Simulation summary

low-density a-InGaZnO₄ (ρ = 5.24 g/cm³), O atom (bonded to 1 Ga and 3 Zn at 1.82 to 2.09 Å), defect-free, quenched sample 4 by DFT-r2SCAN (remark: such values missed their lab check; a learned potential made the glass) → ¹⁷O QCC (C_Q) -2.92 MHz, η (EFG) 0.84
methylated amorphous SiO₂ as a model for SiOCH, with 2.8 Si–CH₃ nm⁻² and 1.4 OH nm⁻², reaction PhSH → SPh* + H* (by S-H scission, opening one of the surface's Si-O bonds; PhSH = benzenethiol), 1.45 nm² cell by HSE06-D3(BJ)//r2SCAN+rVV10 (remark: not checked against measurements; one patch of a glass that a learned potential made; the slab may have a lower form) → reaction energy before product desorption, relative to the separated reactants -1.41 eV
Pca2_1 HfO₂ (001) slab in vacuum (6 cation layers), polar axis c, with 1 H2O taken up on each face and 1 × (H⁺ taken off on the positive face and H⁺ added on the negative face) per 26 Å² cell by HSE06 on r2SCAN+rVV10 geometries (remark: this method missed its lab check; sensitive to the arrangement of H; the k-mesh can miss a band edge) → bulk-based ionization potential (IP) of the positive polar face 7.69 eV, depth of the bulk valence band maximum below the vacuum level of the negative polar face 6.40 eV